DFT results

Calculations on La5OsSe4 (I4/m) with rMS-RPBEl yield a calculated band gap E_g of 0.00 eV.
With DFT-r2SCAN, we obtain for Sr2Cu2GaGe3 (Amm2) a calculated band gap E_g of 0.00 eV.
With GW (G0W0 from r2SCAN), we obtain for C7H10Se5 (P1) a calculated band gap E_g of 3.32 eV.
With DD-r2SCANH, we obtain for Rb2MnCl6 (Fm-3m) (++−− spin pattern) a calculated band gap E_g of 3.21 eV.